Ir₄Si₅ in P2₁/m, monoclinic, (110) face by r²SCAN+rVV10 => surface energy 1.93 J/m2
Tc₃FeAl₄ in Pmma, orthorhombic, (103) face by DFT (r2SCAN) => surface energy 2.09 J/m2
Ti₃O in P3̄1c, trigonal, (112̄3) face by DFT (r2SCAN) => surface energy 2.13 J/m2
Fe₁₇Ni₁₂ in I4̄3m, cubic, (110) face by DFT (r2SCAN) => surface energy 2.21 J/m2
Rb2ZnGeTe4 in I-42m, (110) surface by DFT (r2SCAN) (remark: may be polar) => surface energy 0.60 J/m2
Y₈Rh₅C₁₂ in C2/m, monoclinic, (201) face by DFT (r2SCAN) => surface energy 1.57 J/m2
potassium strontium vanadate in Pnma, orthorhombic, (101) face by DFT (r2SCAN) => surface energy 0.57 J/m2
CsTe₂O₆ in R3̄m, rhombohedral, (101̄1) face by DFT (r2SCAN) => surface energy 0.60 J/m2
colquiriite-type LiCaGaF₆, (21̄1̄4) face by DFT (r2SCAN) => surface energy 0.66 J/m2
Ta₃Mo in Immm, orthorhombic, (001) face by DFT (r2SCAN) => surface energy 2.82 J/m2
LiBa2ScO4 in P4/mmm, (001) surface by r²SCAN+U => surface energy 0.99 J/m2
ZrCoBC in P4/nmm, tetragonal, (110) face by DFT (r2SCAN) => surface energy 2.10 J/m2
TlCuHf₂Se₅ in Cmcm, orthorhombic, (041) face by r²SCAN+rVV10 => surface energy 0.36 J/m2
Gd6Zn23 in Fm-3m, (111) surface by DFT (r2SCAN) => surface energy 1.25 J/m2
V₃CAs in Cmcm, orthorhombic, (010) face by r²SCAN+rVV10 => surface energy 1.98 J/m2
Li2PdGa in F-43m, (111) surface by DFT (r2SCAN) => surface energy 0.77 J/m2
Pd₆CuTe in Fm3̄m, cubic, (311) face by DFT (r2SCAN) => surface energy 1.26 J/m2
SmSb₃Se₆ in P2₁/m, monoclinic, (100) face by r²SCAN+rVV10 => surface energy 0.27 J/m2
ZrIr in Cmcm, (151) surface by DFT (r2SCAN) => surface energy 1.90 J/m2
Fe₅Al₃ in Im3̄m, cubic, (310) face by DFT (r2SCAN) => surface energy 2.09 J/m2
YPd₆Ga₄ in P6̄m2, hexagonal, (112̄1) face by DFT (r2SCAN) => surface energy 1.41 J/m2
TcFe₁₂ in R3̄, rhombohedral, (134̄1) face by DFT (r2SCAN) => surface energy 2.56 J/m2
niobium arsenide in I4₁md, tetragonal, (114) face by DFT (PBEsol) => surface energy 2.26 J/m2
MgAg₂Cd in Fm3̄m, cubic, (111) face by DFT (r2SCAN) => surface energy 1.04 J/m2